Calculated properties

SrLaNi4 (space group F-43m) was studied in HSE, where its average DOS within approximately ±0.2 eV of the Fermi level equals 0.577 states/eV per atom. LaMo₂Si₂C (space group P4/mmm) was studied in GGA-PBEsol, where its average DOS within approximately ±0.2 eV of the Fermi level equals 0.491 states/eV per atom, its Hill-averaged shear modulus G_H equals 108.7 GPa, its Young's modulus (Voigt–Reuss–Hill average) equals 271.6 GPa, its stiffness matrix element C11 equals 404.0 GPa, its stiffness matrix element C12 equals 90.53 GPa and its stiffness matrix element C13 equals 86.77 GPa. Within SCAN, Zr2Si (space group I4/mcm) (+0.8% biaxial strain in the (001) plane) is found to have an average DOS within approximately ±0.2 eV of the Fermi level of 0.447 states/eV per atom. Within vdW-DF3-opt1, InGeSbTe₃ (space group P3m1) (on the lattice of InGeGaTe3) is found to have an average DOS within approximately ±0.2 eV of the Fermi level of 0.176 states/eV per atom. Within GGA-PBEsol, RuAl₅ (space group P3̄m1) is found to have an average DOS within approximately ±0.2 eV of the Fermi level of 0.454 states/eV per atom, a Hill-averaged shear modulus G_H of 54.62 GPa, a Young's modulus (Voigt–Reuss–Hill average) of 139.9 GPa, a stiffness matrix element C11 of 192.0 GPa, a stiffness matrix element C12 of 61.30 GPa and a stiffness matrix element C13 of 65.22 GPa. PtPdAg₄ (space group Pmmm) was studied in PBEsol+SOC, where its average DOS within approximately ±0.2 eV of the Fermi level equals 0.347 states/eV per atom. FeB-type HfSi (space group Pnma) was studied in r²SCAN, where its average DOS within approximately ±0.2 eV of the Fermi level equals 0.205 states/eV per atom, its Hill-averaged shear modulus G_H equals 103.1 GPa, its Young's modulus (Voigt–Reuss–Hill average) equals 255.3 GPa, its ν_H equals 0.238, its longitudinal wave speed c_L in a polycrystal equals 5.434 km/s and its v_t (polycrystal) equals 3.186 km/s. Within OFR2, Mg₅Ni (space group P4/mmm) is found to have an average DOS within approximately ±0.2 eV of the Fermi level of 0.416 states/eV per atom. Within r²SCAN, HfTiAu2 (space group P4mm) (at 10 GPa) is found to have an average DOS within approximately ±0.2 eV of the Fermi level of 0.460 states/eV per atom and a Fermi-surface average of v_F of 4.778 10⁵ m/s. Within r²SCAN, Hf₂MoIn (space group P4/mmm) (at 4 GPa) is found to have an average DOS within approximately ±0.2 eV of the Fermi level of 0.499 states/eV per atom and a Fermi-surface average of v_F of 4.543 10⁵ m/s. Within HSE, V (space group Im-3m) is found to have an average DOS within approximately ±0.2 eV of the Fermi level of 1.315 states/eV per atom and a Fermi-surface average of v_F of 5.226 10⁵ m/s. Ge₂SiC (space group P4̄m2) (at 3 GPa) was studied in TPSS, where its average DOS within approximately ±0.2 eV of the Fermi level equals 0.061 states/eV per atom. Within r2SCAN+SOC, CaRuN (space group P4₂/mmc) is found to have an average DOS within approximately ±0.2 eV of the Fermi level of 0.533 states/eV per atom. BaCu₃O₄ (space group Cmmm) (+1.5% uniaxial strain along [001]) was studied in BEEF-vdW, where its average DOS within approximately ±0.2 eV of the Fermi level equals 0.280 states/eV per atom, its spin polarisation in the vicinity of the Fermi level equals 11.59 %, its maximum atom-resolved spin moment equals 0.327 μB, its strain energy equals 0.472 meV/atom and its axial stress under uniaxial loading (tensile positive) equals 0.855 GPa. HfRuCuSi₂ (space group I4̄m2) (+1.5% biaxial strain in the (001) plane) was studied in GGA-PBEsol, where its average DOS within approximately ±0.2 eV of the Fermi level equals 0.637 states/eV per atom, its strain energy equals 4.498 meV/atom and its mean in-plane stress (negative in compression) equals 3.402 GPa. Nb₄InB₂P (space group P6̄m2) was studied in r²SCAN, where its average DOS within approximately ±0.2 eV of the Fermi level equals 0.230 states/eV per atom. ordered GaP₀.₅Sb₀.₅ (space group R3m) (+2.4% uniaxial strain along [0001], other dimensions held) was studied in DFT-LDA, where its average DOS within approximately ±0.2 eV of the Fermi level equals 0.055 states/eV per atom. Within HSE, HfPtPdAu (space group I4̄m2) (on the lattice of HfPtPdCu) is found to have an average DOS within approximately ±0.2 eV of the Fermi level of 0.232 states/eV per atom and a Fermi-surface average of v_F of 8.168 10⁵ m/s. ordered Ba₀.₇₅Ca₀.₂₅ (space group P4/mmm) (on the lattice of Ba3Sr) was studied in WC (remark: doubtful: the average over energy may be far from the value at the Fermi level itself, and can even change the other way), where its average DOS within approximately ±0.2 eV of the Fermi level equals 1.111 states/eV per atom. Within GGA-PBEsol, Ca₃AgSn₂ (space group P4/mmm) is found to have an average DOS within approximately ±0.2 eV of the Fermi level of 0.479 states/eV per atom, a direction-averaged Drude plasma frequency of 5.142 eV, an ω_p (basal plane) of 5.895 eV, an unscreened plasma frequency along c of 3.136 eV, a ρ × λ (directional average) of 15.62 10⁻¹⁶ Ω m² and a resistivity–mean free path product in the basal plane of 12.44 10⁻¹⁶ Ω m². Within optB86b-vdW, AgCuNi₂O₄ (space group P6̄m2) is found to have an average DOS within approximately ±0.2 eV of the Fermi level of 0.554 states/eV per atom, a spin polarisation in the vicinity of the Fermi level of 70.58 % and a maximum atom-resolved spin moment of 0.699 μB. Within GGA-PBEsol, WMoRu₅Cu (space group Amm2) (on the lattice of WMoRu5Ag) is found to have an average DOS within approximately ±0.2 eV of the Fermi level of 0.835 states/eV per atom. InB3Sb2As2 (space group Cm) was studied in DFT-LDA, where its average DOS within approximately ±0.2 eV of the Fermi level equals 0.168 states/eV per atom. Within GGA-PBEsol, SnGe₂ (space group P3̄m1) (+1% biaxial strain in the (0001) plane, other dimensions held) is found to have an average DOS within approximately ±0.2 eV of the Fermi level of 0.066 states/eV per atom, a strain energy of 2.246 meV/atom and a mean in-plane stress (negative in compression) of 1.310 GPa.